DFT-r2SCAN gives Mg8Rh2Ag [Cmmm] an enthalpy of formation of -0.23 eV atom⁻¹.
r2SCAN+rVV10 predicts that orthorhombic PdAu2Te4 [Imma, #74] has an enthalpy of formation of -0.09 eV atom⁻¹.
DFT-r2SCAN gives orthorhombic RbMnAsO [Pmc2_1, #26] an enthalpy of formation of -1.05 eV atom⁻¹.
r2SCAN+rVV10 predicts that Ag6Br5Cl [P3m1] has an enthalpy of formation of -0.40 eV atom⁻¹.
r2SCAN+rVV10 gives monoclinic NaAg2I3 [Cc, #9] an enthalpy of formation of -0.61 eV atom⁻¹.
DFT-r2SCAN gives Ba2Sr3Si4 [P21/c] an enthalpy of formation of -0.49 eV atom⁻¹.
DFT-r2SCAN predicts that orthorhombic Na5SrCl7 [Cmcm, #63] has an enthalpy of formation of -2.26 eV atom⁻¹.
DFT-r2SCAN predicts that trigonal Mg3Ni4In2 [P-3m1, #164] has an enthalpy of formation of -0.15 eV atom⁻¹.
DFT-r2SCAN gives monoclinic Zr2RhGe2 [C2/m, #12] an enthalpy of formation of -0.92 eV atom⁻¹.
DFT-r2SCAN gives tetragonal Pd12InSn3 [P4/mmm, #123] an enthalpy of formation of -0.49 eV atom⁻¹.
DFT-r2SCAN gives monoclinic TlAg2SrF8 [P2/m, #10] an enthalpy of formation of -2.24 eV atom⁻¹.
DFT-r2SCAN predicts that orthorhombic CoNiGe2 [Pmc2_1, #26] has an enthalpy of formation of -0.18 eV atom⁻¹.
r2SCAN+rVV10 predicts that orthorhombic Ba2CdBiSb [Cmc2_1, #36] has an enthalpy of formation of -1.01 eV atom⁻¹.
DFT-r2SCAN predicts that orthorhombic VMoB4 [Immm, #71] has an enthalpy of formation of -0.52 eV atom⁻¹.
DFT-r2SCAN gives trigonal CsRh(SeO4)2 [P-3, #147] an enthalpy of formation of -0.97 eV atom⁻¹.
DFT-r2SCAN gives tetragonal Ba2YPt4Sn3 [P-4m2, #115] an enthalpy of formation of -0.94 eV atom⁻¹.
r2SCAN+rVV10 gives rhombohedral Zn2P2S6 [R-3, #148] an enthalpy of formation of -0.53 eV atom⁻¹.
r2SCAN+U+rVV10 gives K2SrMnCl6 [P21/c] an enthalpy of formation of -2.24 eV atom⁻¹.
DFT-r2SCAN predicts that Sc2Rh3Ga [P-3m1] has an enthalpy of formation of -1.03 eV atom⁻¹.
DFT-r2SCAN predicts that Li3NpSe4 [P2/c] has an enthalpy of formation of -1.38 eV atom⁻¹.
DFT-r2SCAN predicts that tetragonal TiNb2As [I-4, #82] has an enthalpy of formation of -0.58 eV atom⁻¹.
r2SCAN+rVV10 gives BiF5 [C2/c] an enthalpy of formation of -1.96 eV atom⁻¹.
DFT-r2SCAN predicts that Pd8Sn2Sb [Immm] has an enthalpy of formation of -0.45 eV atom⁻¹.
r2SCAN+rVV10 gives triclinic C16H28N2O5 [P1, #1] an enthalpy of formation of -0.29 eV atom⁻¹.
DFT-r2SCAN predicts that monoclinic Cu2AgAu2Al2 [C2/m, #12] has an enthalpy of formation of -0.20 eV atom⁻¹.
DFT-r2SCAN predicts that rhombohedral Ra3Sc4O9 [R-3m, #166] has an enthalpy of formation of -3.44 eV atom⁻¹.
DFT-r2SCAN predicts that monoclinic Na2RuO3 [C2/c, #15] has an enthalpy of formation of -1.53 eV atom⁻¹.
DFT-r2SCAN gives Ba6RhIn2 [P21/c] an enthalpy of formation of -0.36 eV atom⁻¹.
DFT-r2SCAN predicts that Na3NdY2S6 [C2/m] has an enthalpy of formation of -2.12 eV atom⁻¹.
DFT-r2SCAN predicts that RuCu2Al3 [P4/mmm] has an enthalpy of formation of -0.46 eV atom⁻¹.
r2SCAN+rVV10 predicts that monoclinic BaBi2S4 [Cc, #9] has an enthalpy of formation of -1.03 eV atom⁻¹.
DFT-r2SCAN predicts that monoclinic RbNpTiO5 [C2/c, #15] has an enthalpy of formation of -3.06 eV atom⁻¹.